| Compound | Symmetry | Functional | Result |
|---|---|---|---|
| monoclinic NiMo2Cl8 | C2/m, No. 12 | r2SCAN+U+rVV10 | volume 23 Å³/atom |
| monoclinic Ni3Ga2Ge | C2/m, No. 12 | r²SCAN | density 8.25 g/cm³; energy above competing phases 50 meV/atom; cohesive energy 4.23 eV/atom; states at Fermi level 0.41 per eV per atom |